Calculated properties

individual Sb atom on an uncovered TiC(100) substrate / transition-state theory on rev-vdW-DF2 with r2SCAN+rVV10's prefactor (remark: the same calculation in r2SCAN+rVV10 missed its lab check on barriers) / k_hop per path along the easiest direction (T = 25 °C): 1.7e+09 s⁻¹ / k_hop per path along the easiest direction (T = 100 °C): 7.5e+09 s⁻¹ / k_hop per path along the easiest direction (T = 250 °C): 4.1e+10 s⁻¹ / k_hop per path along the easiest direction (T = 400 °C): 1.1e+11 s⁻¹
amorphous In-Ga-Zn-O (In:Ga:Zn = 10:1:1), O atom (bonded to 4 In; 3.34 Å from the defect) at interstitial H (charge -1; as a hydroxyl; nearest metals In at 2.6 Å, In at 2.6 Å, In at 2.8 Å, In at 2.9 Å and Zn at 2.9 Å) / r2SCAN (remark: such values missed their lab check; a learned potential made the glass; metals trap two of the electrons, and in HSE06 such forms are almost never as stable as charge +1; includes a lasting rearrangement of the glass) / ¹⁷O NMR quadrupolar coupling parameter C_Q: 3.01 MHz / electric field gradient asymmetry parameter: 0.10
non-crystalline In-Zn oxide of metal composition In:Zn = 2:1, O atom (bonded to 3 In and 1 Zn; 2.82 Å from the defect) at interstitial H (charge -1; as H on metal; nearest metals In at 1.8 Å, In at 1.9 Å, In at 3.0 Å, In at 3.4 Å and Zn at 3.7 Å) / HSE06 on r2SCAN geometries (remark: such values missed their lab check; a learned potential made the glass; usually not the lowest form at this charge; includes a lasting rearrangement of the glass) / ¹⁷O NMR quadrupolar coupling parameter C_Q: 2.39 MHz
monoclinic HfO2, V_{O}-Sr_{Hf} pair, lowest formation energy configuration for each q / HSE06 (remark: the supercell may bias an open shell's anisotropy; not checked against measurements) / change in charged-state formation energy at EF = VBM, q = -1, hydrostatic ΔV/V = -1.5%: 162 meV / change in charged-state formation energy at EF = VBM, q = -1, hydrostatic ΔV/V = +1.5%: -163 meV / strain-induced shift in formation energy under -2% in-plane biaxial strain on (001), q = -1, EF = E_VBM: 400 meV / strain-induced shift in formation energy under +2% in-plane biaxial strain on (001), q = -1, EF = E_VBM: -388 meV / change in defect formation energy at -1% strain under uniaxial stress along [100], charge state -1, Fermi level at the VBM: 73 meV / change in defect formation energy at +1% strain under uniaxial stress along [100], charge state -1, Fermi level at the VBM: -83 meV
initially bare Mo(100), then modified (added S: 2.5 per nm²), recoil ejection of Mo from the surface, kick along the outward normal to the Mo atom, which has 9 Mo-Mo and 1 Mo-S bonds to the surface and lies 0.98 Å below the highest atom, 0.79 nm² cell at 0 K, one trajectory after a recoil of 7.046 eV / r2SCAN molecular dynamics / molybdenum height increase Δh at 15.13 fs: 0.55 angstrom / molybdenum height increase Δh at 31.7 fs: 1.08 angstrom / molybdenum height increase Δh at 47.5 fs: 1.53 angstrom / molybdenum height increase Δh at 69.68 fs: 2.05 angstrom / molybdenum height increase Δh at 95.03 fs: 2.55 angstrom / molybdenum height increase Δh at 124.76 fs: 3.02 angstrom
Mo(110)/m-HfO2(010)/Mo(110) MIM structure with 5.6 added oxygen atoms per nm², Hf atom (bonded to 7 O at 1.98 to 2.31 Å; bonded to the added O; 2.7 Å into the monoclinic HfO2(010) from the electrode's outer plane) at interstitial O (1.5 Å outside the electrode's outer plane) in a stack / LAK ΔSCF on r2SCAN geometries (remark: atoms' shifts narrowly missed their lab check; one small model of the interface; without the defect, a final state screened by an electron from the metal, up to 1 eV under the poorly screened one; the frozen core made Hf's shifts 21% too large in test molecules) / defect-induced shift in the Hf 4f binding energy of the same atom: 0.05 eV
non-crystalline Ga-Zn oxide of metal composition Ga:Zn = 5:1, O atom (bonded to 3 Ga at 1.86 to 2.02 Å), defect-free, melt-quenched sample 7 / LAK on r2SCAN geometries (remark: such values missed their lab check; a learned potential made the glass) / ¹⁷O NMR quadrupolar coupling parameter C_Q: 5.85 MHz
RuAl (space group Pm-3m), Pd migration by the vacancy mechanism, starting from Pd on Al's site and a vacancy of Al, whose lowest pair has Pd moved to Ru's site, rich limits set by the pure elements or spontaneous vacancies, ignoring other compounds / PBEsol on r2SCAN geometries (remark: the same calculation in r2SCAN missed its lab check; a structure wasn't relaxed in its final electronic state; a lower, disordered structure isn't counted; an upper bound; the vacancy wasn't relaxed in its final electronic state; diffusion in real samples may be far faster) / diffusion activation energy at the equilibrium vacancy concentration under Ru-rich conditions: 5.52 eV / diffusion activation energy at the equilibrium vacancy concentration under Al-rich conditions: 6.77 eV
amorphous In-Ga-Zn-O (In:Ga:Zn = 1:3:6), Zn atom (bonded to 5 O; 3.51 Å from the defect) at an O vacancy (charge +2; the missing O was bonded to 1 Ga and 2 Zn; nearest metals Zn at 2.3 Å, Zn at 2.4 Å, Ga at 2.5 Å, Zn at 2.9 Å and Ga at 3.0 Å) / HSE06 on r2SCAN geometries (remark: such values missed their lab check; a learned potential made the glass) / ⁶⁷Zn quadrupole coupling C_Q (eQV_zz/h): -24.5 MHz
gas-phase dissociative electron attachment e⁻ + TaMeCl4 → TaCl4⁻ + CH3 / CCSD(T)//ωB97X-D3(BJ) (remark: not checked against measurements; a ground state's spin is unsure) / thermodynamic threshold (T = 0 K): 0.51 eV
wet-etch step cleaving the Ge-H bond of Ge(SiH3)3-H (SiGe cluster model) with F⁻ and NH4⁺ in water, with 3 extra waters treated explicitly, 1 mol L⁻¹ preassembled etchant, direct pathway involving no adduct / LC-ωPBE-D3(BJ)/SMD//B3LYP-D4 (remark: this method missed its lab check; the change with temperature is unreliable; ωB97M-V's barriers for Ge and SiGe are far above those from measured etch rates) / log10 of the pseudo-first-order Eyring rate constant per bond in s⁻¹ at 80 °C and 1 mol/L preassociated etchant: -12.1
(100) face of TiN with no adsorbed species, one impact of a neutral 25 eV Xe atom, incident along the normal, aimed at a point 0.1 Å from the highest Ti atom, on a line that passes 0.10 Å from Ti 0.2 Å below the top and 0.10 Å from N 2.2 Å below the top, slab at 0 K, at the moment of the greatest force on the projectile / r2SCAN molecular dynamics (remark: one trajectory, not a mean) / net force on the projectile: 31.1 eV/Å / distance between the projectile and the nearest Ti atom: 1.93 angstrom / projectile depth below the topmost host atom (negative if above): -1.54 angstrom / kinetic energy of the projectile: 10.88 eV
hexagonal Ru (space group P6_3/mmc), (0001) cleavage with Co replacing Ru atoms at the fracture plane, 1 Co per 4 primitive in-plane unit cells (planar density 3.95 × 10¹⁴ cm⁻²), electrically neutral cell, fracture plane between layers initially 2.13 Å apart / r2SCAN / largest local moment μ_max for a cleavage gap opened by 0.25 Å without relaxation: 1.68 μ_B / largest local moment μ_max for a cleavage gap opened by 0.45 Å without relaxation: 1.81 μ_B / largest local moment μ_max for a cleavage gap opened by 0.53 Å without relaxation: 1.85 μ_B / largest local moment μ_max for a cleavage gap opened by 0.65 Å without relaxation: 1.89 μ_B / largest local moment μ_max for a cleavage gap opened by 0.9 Å without relaxation: 1.94 μ_B / largest local moment μ_max for a cleavage gap opened by 1.4 Å without relaxation: 1.97 μ_B
otherwise uncovered (001) face of silicon in its 2×1 reconstruction, band of the wag of SiH2 bonded to two Ge (one mode per cell) at the reacting site before the step SiH2* → SiH* + H* (bridging neighbouring atoms of two dimers in one row (Ge and Ge)), simulation cell of 2.4 nm² / rev-vdW-DF2 / harmonic frequency: 607 cm⁻¹
3C-SiC, Co_{Si} center, 3C polytype, charge 0, spin 1/2, about Cs symmetry, nucleus: Co with 4 C at 1.93 to 1.94 Å, part of the defect and with the most spin / DD-PBE0 on HSE06 geometries (remark: not checked against measurements) / ⁵⁹Co nuclear quadrupole coupling constant: -102 MHz
gaseous PH(SiH3), name: hydrido(silyl)phosphorus / binary-encounter-Bethe (BEB) theory on G0W0 levels//ωB97X-D3(BJ) (remark: not checked against measurements) / electron collisional ionisation rate coefficient in a Maxwellian plasma with kT_e = 2 eV: 3.2e-16 m³/s / electron collisional ionisation rate coefficient in a Maxwellian plasma with kT_e = 3 eV: 2.5e-15 m³/s / electron collisional ionisation rate coefficient in a Maxwellian plasma with kT_e = 5 eV: 1.6e-14 m³/s / electron collisional ionisation rate coefficient in a Maxwellian plasma with kT_e = 10 eV: 7.5e-14 m³/s
InAlP2 (P-4m2) with Cd on 12.5% of the In sites (1.4×10²¹ cm⁻³), ordered alloy, periodic array of neutral dopants, at the undoped r2SCAN lattice, no spin-orbit coupling / TASK on r2SCAN geometries (remark: not checked against measurements) / valence band maximum relative to the Fermi level in the undoped crystal with the same hole density and a uniform neutralising background: 0.303 eV
H transfer to the surface (CH2C* → CHC* + H*) on the Al-terminated Al3Ti(110) slab with a preadsorbed C layer of 10.7 atoms nm⁻², A = 1.4 nm² / optB88-vdW//rev-vdW-DF2 (remark: not checked against measurements; the surface itself rearranges; the layer rearranges into a lower form than its reference; the layer rearranges into a higher form than its reference, and a lower one may exist; the layer has a lower arrangement that the search missed; may include a further rebuilding of the surface) / reaction energy relative to isolated adsorbed species, without coadsorbate interactions: -0.33 eV
hydroxylated α-Al2O3(0001) slab bearing 15.3 bridging OH per square nanometer of surface, band of the Al-O stretch of OH bonded to two Al (one mode per cell) at the reacting site after the step O-H* + SiMe2(NMe2)2 → O-SiMe2(NMe2)* + HNMe2, simulation cell of 1.4 nm² / r2SCAN+rVV10 (remark: such values missed their lab check in r2SCAN+rVV10; the product may have lower forms; less sure, as it couples to atoms that were held) / harmonic frequency: 660 cm⁻¹
monoclinic ZrO2 (space group P2_1/c), Fe_{Zr} center, total magnetic moment 5 μB for q = +1 and 4 μB for q = 0 / r2SCAN (remark: the spin is unsure) / configuration coordinate displacement ΔQ for the +1/0 transition: 2.32 amu^½ Å / max. atomic displacement, +1/0: 0.18 angstrom
gaseous Ga(OH2), name: aquagallium / binary-encounter-Bethe (BEB) theory on G0W0 levels//ωB97X-D3(BJ) (remark: not checked against measurements) / total electron-impact ionization cross section at 8 eV: 1.45 Å² / total electron-impact ionization cross section at 10 eV: 2.18 Å² / total electron-impact ionization cross section at 12 eV: 2.87 Å² / total electron-impact ionization cross section at 15 eV: 3.78 Å² / total electron-impact ionization cross section at 20 eV: 4.96 Å² / total electron-impact ionization cross section at 30 eV: 6.37 Å²
PH3(ads) → PH2(ads) + H(ads) on Al/Cu-terminated η2-CuAl(001) in the b < c < a axis setting / harmonic transition-state theory on optB88-vdW//rev-vdW-DF2 (remark: the same calculation in rev-vdW-DF2 missed its lab check on barriers) / log10(k1/s⁻¹), forward step, T = 200 °C: 8.2 / log10(k1/s⁻¹), forward step, T = 300 °C: 8.9 / log10(k1/s⁻¹), forward step, T = 400 °C: 9.4 / log10 of the reverse rate constant in s⁻¹ at 300 °C, per site at unit coverages: 1.8 / reactive sticking coefficient at 300 °C (log10): -0.7
O vacancy with added F near the amorphous HfO2/amorphous SiO2 interface, a-HfO2 side of interface 1, d = 5.5 Å / HISS (remark: one site in one model; a lower structure may be missing; not checked against measurements) / energy gain on capture of a free F atom (positive if bound), Fermi level at the a-HfO2 valence band maximum: 2.75 eV / E_bind of F (isolated-atom reference, positive = stable against loss of the atom), EF at mid-gap of amorphous HfO2: 5.93 eV
LaAlO3 with an amorphous structure, reaction La-O + HBr → La-Br + H-O of one molecule with one La-O bond, one 2.45 Å bond, chosen for its low-lying saddle point, between the attacked La (bonded to 7 O) and the leaving O (bonded to 1 Al and 2 La, at 96° and 122° to the bond) / r2SCAN+rVV10 (remark: this method missed its lab check on reaction energies; a learned potential made the glass; other bonds change too; the search is unsure in glasses with a metal; the molecule falls apart with no barrier; the attacked bond doesn't fully break; includes a lasting rearrangement of the glass) / reaction energy relative to the gas-phase molecule and the pristine glass (negative = exothermic): -0.99 eV